Task: estimate the GGA-PBEsol result for TaCo$_2$Al (space group P4/mmm).
Answer: θ$_D$^el 432.0 K